Calculated properties

r²SCAN on HSE06 geometries predicts that a substitutional vanadium impurity at the La site in hexagonal lanthanum sesquioxide [P-3m1, #164] (charge +1, spin 1/2, about Cs symmetry, nucleus: La with 7 O at 2.37 to 2.72 Å, 3.97 Å from the atom with the most spin, mean of 2 alike) has a spin-up minus spin-down electron count in the atom's Voronoi cell of 0.002 electrons. DD-PBE0 on HSE06 geometries gives B on Si's site next to Ti on Hf's site in HfSiO4 [I41/amd] (charge 0, spin 1/2, about Cs symmetry, nucleus: Ti with 8 O at 1.98 to 2.28 Å, part of the defect, 2.03 Å from the atom with the most spin) (remark: a lower, rearranged state exists) a spin-up minus spin-down electron count in the atom's Voronoi cell of -0.032 electrons. PBEsol on HSE06 geometries predicts that La on Hf's site next to Zr on Hf's site in HfO2 [Pca21] (charge 0, spin 1/2, about C1 symmetry, nucleus: La with 8 O at 2.29 to 2.97 Å, part of the defect, 2.32 Å from the atom with the most spin) (remark: a lower, rearranged state exists; the electron may be partly the host's own) has a spin-up minus spin-down electron count in the atom's Voronoi cell of 0.035 electrons. hybrid DFT (HSE06) predicts that B on C's site next to P on Si's site in 4H-SiC [P63mc] (4H polytype, charge +1, spin 1/2, on the quasi-cubic site of C and the quasi-cubic site of Si, about C1 symmetry, nucleus: Si with 3 C at 1.87 to 1.91 Å and 1 B at 2.00 Å, 2.0 Å from the atom with the most spin) has a spin-up minus spin-down electron count in the atom's Voronoi cell of 0.060 electrons, an integrated s spin density inside the atomic PAW sphere of 0.001 electrons, an integrated p spin density inside the atomic PAW sphere of 0.034 electrons and an atomic d spin population ρd (PAW sphere) of 0.012 electrons. hybrid DFT (HSE06) predicts that Tc on Zr's site in monoclinic ZrO2 [P21/c] (charge 0, spin 3/2, about C1 symmetry, nucleus: Zr with 7 O at 2.06 to 2.29 Å, 3.36 Å from the atom with the most spin) has a spin-up minus spin-down electron count in the atom's Voronoi cell of 0.007 electrons, an integrated s spin density inside the atomic PAW sphere of 0.003 electrons, an integrated p spin density inside the atomic PAW sphere of 0.001 electrons and an atomic d spin population ρd (PAW sphere) of 0.004 electrons. DD-PBE0 on HSE06 geometries predicts that Au on Si's site next to Sb on Si's site in diamond cubic Si [Fd-3m] (charge +1, spin 1/2, about Cs symmetry, nucleus: Si with 3 Si at 2.32 to 2.35 Å and 1 Au at 2.42 Å, with the most spin) (remark: the ground state is unsure) has a spin-up minus spin-down electron count in the atom's Voronoi cell of 0.231 electrons. PBEsol on HSE06 geometries predicts that F on O's site next to Ge on Al's site in alpha-Al2O3 [R-3c] (charge -1, spin 1/2, about C1 symmetry, nucleus: F with 3 Al at 1.80 to 2.02 Å, part of the defect, 2.24 Å from the atom with the most spin) (remark: this charge is never the stable one) has a spin-up minus spin-down electron count in the atom's Voronoi cell of 0.023 electrons. r²SCAN on HSE06 geometries gives Hg on a lattice site in diamond-cubic germanium (at the measured lattice, charge -1, spin 1/2, about Cs symmetry, nucleus: Ge with 4 Ge at 2.43 to 2.46 Å, 6.26 Å from the atom with the most spin) (remark: probably depends on the cell's size; sensitive to the k-mesh) a spin-up minus spin-down electron count in the atom's Voronoi cell of 0.016 electrons. DD-PBE0 on HSE06 geometries predicts that Pd on Al's site in wurtzite AlN [P63mc] (charge +1, spin 1, about C3v symmetry, nucleus: Pd with 4 N at 2.00 to 2.05 Å, part of the defect and with the most spin) has a spin-up minus spin-down electron count in the atom's Voronoi cell of 0.792 electrons. DD-PBE0 on HSE06 geometries predicts that a substitutional Si impurity at the Y site adjacent to the O vacancy in C-type yttrium sesquioxide (charge +2, spin 1/2, on the Y site with 6 O at a mean 2.28 Å, about C1 symmetry, nucleus: Y with 5 O at 2.19 to 2.41 Å, 4.08 Å from the atom with the most spin) has a spin-up minus spin-down electron count in the atom's Voronoi cell of 0.226 electrons. hybrid DFT (HSE06) gives an As-on-Ga antisite defect adjacent to a substitutional Te impurity at the As site in cubic gallium monoarsenide (charge 0, spin 1/2, about C3v symmetry, nucleus: Te with 3 Ga at 2.63 Å, part of the defect, 3.43 Å from the atom with the most spin) a spin-up minus spin-down electron count in the atom's Voronoi cell of 0.021 electrons, an integrated s spin density inside the atomic PAW sphere of 0.001 electrons, an integrated p spin density inside the atomic PAW sphere of 0.008 electrons and an atomic d spin population ρd (PAW sphere) of 0.002 electrons. r²SCAN on HSE06 geometries gives B on C's site next to Sn on C's site in C [Fd-3m] (charge 0, spin 1/2, about C3v symmetry, nucleus: C with 1 B at 1.54 Å, 3 C at 1.54 to 1.55 Å and 1 Sn at 2.56 Å, 1.54 Å from the atom with the most spin, mean of 3 alike) a spin-up minus spin-down electron count in the atom's Voronoi cell of 0.026 electrons.